Simulation summary

When Ag3Mg4F12 (space group Im-3) is calculated with r2SCAN, the ⟨μ_spin(Ag)⟩ including induced moments is 0.33 μB.
We ran r2SCAN+U shifted to the HSE06 gap on SrNiO3 (space group P6_3mc, #186) and found that its n(E ⊥ c) at 589 nm is 2.44 and its n (E ∥ c, λ = 589 nm) is 2.75.
We ran r2SCAN on HoWO4Br (space group P-1, #2) (remark: 4f levels left out) and found that its energy above hull (E_hull) is 0.0 meV atom⁻¹, its mass per unit volume is 6.61 g/cm^3 and its ΔHf (incl. SOC) is -2.741 eV atom⁻¹.
We ran r2SCAN on Sr3In9Sn2 (space group Immm) and found that its resistivity–mean free path product along the worst axis is 23.8 ×10⁻¹⁶ Ω m².
We ran r2SCAN on KAuSn3 (space group I4mm) and found that its imaginary dielectric function ε2 (interband only) at 0.5 eV is 49, its imaginary dielectric function ε2 (interband only) at 0.75 eV is 38, its imaginary dielectric function ε2 (interband only) at 1 eV is 23, its imaginary dielectric function ε2 (interband only) at 1.25 eV is 17, its imaginary dielectric function ε2 (interband only) at 1.5 eV is 13 and its imaginary dielectric function ε2 (interband only) at 2 eV is 12.
When Ca3Rh2Bi3 (space group Cmcm) is calculated with r2SCAN+rVV10, the mean atoms-in-molecules (AIM) basin volume for Ca is 14.9 Å3, the mean atoms-in-molecules (AIM) basin volume for Rh is 26.9 Å3 and the mean atoms-in-molecules (AIM) basin volume for Bi is 34.1 Å3.
When Sr2Cu3GaGe4 (space group P-4m2, #115) is calculated with r2SCAN, the formation energy from the elements is -0.39 eV atom⁻¹.
We ran r2SCAN+U shifted to the HSE06 gap on TaMoO5 (space group C2/c, #15) and found that its n (E ∥ c, λ = 589 nm) is 2.42, its refractive index along the b axis at 589 nm is 2.60 and its RI (589 nm, ⊥ bc plane) is 3.18.